tetragonal hafnium dioxide, -1.5% biaxial strain in the (001) plane
functional: DFT-PBE
strain energy: 9.555 meV per atom
mean in-plane stress σ∥ (positive = tensile): -8.969 GPa

WMo4 (Fmmm), +1.8% shear strain between [001] and [010]
functional: PET-OMAD-S (machine-learned potential)
strain energy: 1.877 meV per atom
τ: 2.176 GPa

TaNbRu5Co (No. 71), -3% uniaxial strain along [100]
functional: MACE-MPA-0 (machine-learned potential)
strain energy: 12.37 meV per atom
uniaxial stress (+ tensile, − compressive): -9.309 GPa

Ta3Nb4VN8 (No. 8), +2.4% biaxial strain in the (001) plane
functional: SevenNet-l3i5 (machine-learned potential)
strain energy: 22.58 meV per atom
mean in-plane stress σ∥ (positive = tensile): 13.31 GPa

zinc-blende InP (F-43m), -1% biaxial strain in the (001) plane
functional: PBEsol+D3(BJ)
strain energy: 1.424 meV per atom
mean in-plane stress σ∥ (positive = tensile): -0.923 GPa

tausonite (strontium titanium oxide), -1% uniaxial strain along [110]
functional: DFT-PBE
strain energy: 1.110 meV per atom
uniaxial stress (+ tensile, − compressive): -2.737 GPa

Pb2TiSnO6 (No. 25), -1.5% biaxial strain in the (100) plane
functional: MACE-MPA-0 (machine-learned potential)
strain energy: 3.768 meV per atom
mean in-plane stress σ∥ (positive = tensile): -3.046 GPa

InGaO3 (No. 8), -2.4% biaxial strain in the (010) plane, other dimensions held
functional: PET-MAD-S 1.6 (machine-learned potential)
strain energy: 14.61 meV per atom
mean in-plane stress σ∥ (positive = tensile): -8.346 GPa

ordered Mg0.5Zn0.5O (No. 166), -1% uniaxial strain along [0001]
functional: PET-OMAD-S (machine-learned potential)
strain energy: 0.844 meV per atom
uniaxial stress (+ tensile, − compressive): -2.797 GPa

CoCuSi4 (No. 166), +4.5% biaxial strain in the (0001) plane, other dimensions held
functional: PET-MAD-S 1.6 (machine-learned potential)
strain energy: 51.50 meV per atom
mean in-plane stress σ∥ (positive = tensile): 12.61 GPa

Mg3CdHgSSe4 (No. 6), +2.4% biaxial strain in the (001) plane, other dimensions held
functional: MACE-MPA-0 (machine-learned potential)
strain energy: 10.00 meV per atom
mean in-plane stress σ∥ (positive = tensile): 2.286 GPa

PtNi3Al4 (No. 123), +0.8% biaxial strain in the (001) plane
functional: DFT-r2SCAN
remark: doubtful: it includes the strain energy of another functional's geometry
strain energy: 1.949 meV per atom